Crystal & Space group & System & Method & Remark & Result \\
\hline
orthorhombic Bi$_2$Na$_2$S$_3$Se & Imm2 & -1.6% [001] uniaxial strain & DFT-LDA & - & E$_{strain}$ 1.763 meV per atom; uniaxial stress σ (positive in tension) -1.559 GPa \\
MnFeNi & P3m1 & -1.5% uniaxial strain along [0001] & MEAM (force field) & - & E$_{strain}$ 1.707 meV per atom; uniaxial stress σ (positive in tension) -3.104 GPa \\
GeSc2Te4 & I-4m2 & +1.6% biaxial strain in the (001) plane & MACE-MPA-0 (machine-learned potential) & - & E$_{strain}$ 4.975 meV per atom; avg. in-plane stress (+ = tension) 1.622 GPa \\
rhombohedral NbLi$_2$AsO$_6$ & R3 & -1.5% [0001] uniaxial strain & PET-OMat-S+D3(BJ) (machine-learned potential) & - & E$_{strain}$ 1.086 meV per atom; uniaxial stress σ (positive in tension) -2.115 GPa \\
gamma′-PdFe$_3$N & - & +2.4% (001) biaxial strain, out-of-plane dimension fixed & DFT (PBE) & doubtful & E$_{strain}$ 16.90 meV per atom \\
trigonal Cs$_2$TiF$_6$ (caesium hexafluorotitanate) & P$\bar{3}$m1 & +1.2% [1$\bar{1}$00] uniaxial strain & r2SCAN meta-GGA & - & E$_{strain}$ 0.168 meV per atom; uniaxial stress σ (positive in tension) 0.411 GPa \\
Heusler AlFe$_2$Mn & - & +1.6% [110] uniaxial strain & CHGNet 0.3.0 (machine-learned potential) & not the ground state & E$_{strain}$ 1.026 meV per atom; uniaxial stress σ (positive in tension) 1.923 GPa \\
trigonal ordered Sn$_{0.25}$Ge$_{0.75}$ & P3m1 & +1% [0001] uniaxial strain & GFN1-xTB (tight binding) & - & E$_{strain}$ 0.650 meV per atom; uniaxial stress σ (positive in tension) 0.756 GPa \\
tetragonal LiNaI$_6$O$_{16}$ & P$\bar{4}$ & +1.6% isotropic strain within the (100) plane & PET-OMat-S (machine-learned potential) & doubtful: the cells may differ in a second way, such as a distortion that only some of them made, so their differences needn't come from the stated change & E$_{strain}$ -0.819 meV per atom; avg. in-plane stress (+ = tension) 0.301 GPa \\
tetragonal ordered Si$_{0.5}$Ge$_{0.25}$Sn$_{0.25}$ & P$\bar{4}$m2 & -1% [001] uniaxial strain & DFT (PBEsol) & - & E$_{strain}$ 0.676 meV per atom; uniaxial stress σ (positive in tension) -0.851 GPa \\
tetragonal ordered Hf$_{0.6}$Zr$_{0.4}$N & I4/mmm & shear strain of +6.75% between the [100] and [001] directions & MACE-MPA-0 (machine-learned potential) & - & E$_{strain}$ 17.91 meV per atom; shear stress 7.294 GPa \\
cubic ordered Ta$_{0.5}$Nb$_{0.5}$Cr$_2$ & F$\bar{4}$3m & -2% isotropic strain within the (001) plane & SevenNet-l3i5 (machine-learned potential) & - & E$_{strain}$ 8.069 meV per atom; avg. in-plane stress (+ = tension) -4.713 GPa \\
rutile titania & P4$_2$/mnm & -3% isotropic strain within the (001) plane & Buckingham (force field) & - & E$_{strain}$ 27.63 meV per atom; avg. in-plane stress (+ = tension) -15.23 GPa \\
hexagonal Co$_2$PBr & P$\bar{6}$m2 & -0.5% isotropic strain within the (0001) plane & MACE-MPA-0 (machine-learned potential) & - & E$_{strain}$ 0.312 meV per atom; avg. in-plane stress (+ = tension) -0.650 GPa \\
orthorhombic ZnSiO$_3$ (zinc metasilicate) & Imm2 & +1% isotropic strain within the (010) plane & PET-OMat-S (machine-learned potential) & - & E$_{strain}$ 2.767 meV per atom; avg. in-plane stress (+ = tension) 4.776 GPa \\
monoclinic AlGaLi$_2$O$_4$ & C2/m & +3% (001) biaxial strain, out-of-plane dimension fixed & r2SCAN meta-GGA & - & E$_{strain}$ 14.95 meV per atom; avg. in-plane stress (+ = tension) 9.071 GPa \\